HSE run on FeMo2S4(1 0 -1) in C2/c, terminated by 2 S over S, from the bulk band edges finished: electron affinity = 4.00 eV
r²SCAN run on M'-YTaO4(0 1 0) in P2/c, terminated by 2 O over Y, from the bulk band edges finished: electron affinity = 3.30 eV
r²SCAN run on NbN(0 0 1) in I4_1md, terminated by Nb over N, from the bulk band edges finished: electron affinity = 4.66 eV
HSE run on Ti3Pt4Bi2Sb2(1 0 1) in I-42m, terminated by a half-occupied layer of Bi over Pt, from the bulk band edges finished: electron affinity = 3.66 eV
r²SCAN run on ZnB2O4(0 1 0) in C2/c, terminated by Zn over 2 O, from the bulk band edges finished: electron affinity = 1.96 eV
r²SCAN run on Ba3P3N7(0 1 0) in P2/c, terminated by 2 Ba over N, from the bulk band edges finished: electron affinity = -1.11 eV
HSE run on P2Te2O9(0 1 0) in Cc, terminated by O over Te, from the bulk band edges finished: electron affinity = 3.93 eV
r²SCAN run on Ca3CoIrO6(01-12) in R-3c, terminated by O over Ca, from the bulk band edges finished: electron affinity = 4.25 eV
r²SCAN+rVV10 run on Ge5Te4Se in C2/m, (101) surface, ending in Ge5Te4Se over Ge5Te4Se, from the bulk band edges finished: electron affinity = 3.95 eV
r²SCAN run on TbCuS2(1 0 2) in P2_1/c, terminated by Cu over Tb, from the bulk band edges (remark: 4f levels left out) finished: electron affinity = 3.29 eV
HSE run on Ba5P4(0 1 0) in Pnma, terminated by P over 2 Ba, from the bulk band edges finished: electron affinity = 2.80 eV
r²SCAN run on cubic Cu3N(2 1 0), terminated by Cu2N over Cu, from the bulk band edges finished: electron affinity = 4.38 eV
r²SCAN run on Ba4Sn3O10(0 0 1) in Cmce, terminated by a half-occupied layer of O over O, from the bulk band edges finished: electron affinity = 2.74 eV
r²SCAN+rVV10 run on Ba2BiAlS5 in Cmc21, (130) surface, ending in S over 2 S and S, from the bulk band edges finished: electron affinity = 3.47 eV
HSE run on Ca2MnWO6(0 1 0) in P2_1/c, terminated by O over O, from the bulk band edges finished: electron affinity = 3.03 eV
r²SCAN+U run on weberite-type Na2NiCrF7(0 1 0), terminated by a half-occupied layer of NaNiF over 2 F, from the bulk band edges finished: electron affinity = 2.85 eV